Simulation summary

Sn on Cd's site in zinc-blende CdTe [F-43m] (charge 0, atom: Cd with 4 Te at 2.83 to 2.84 Å, 4.7 Å from the defect) was studied in DFT (r2SCAN), where its ground-state partial charge on cadmium from Bader analysis equals 0.60 e and its defect-induced change in the Bader charge on cadmium equals 0.00 e.